Calculated properties

According to PBEsol, Ga5PAs2Sb2 (Imm2) has a formation energy of -0.22 eV atom⁻¹. At the r2SCAN level, Pd7Te (#225) shows a formation energy of -0.12 eV atom⁻¹. According to BEEF-vdW, SrPt3P (#107) has a formation energy of -0.80 eV atom⁻¹. According to MS0, Cs3GaF6 (#2) (remark: doubtful: it includes the strain energy of another functional's geometry) has a formation energy of -2.83 eV atom⁻¹.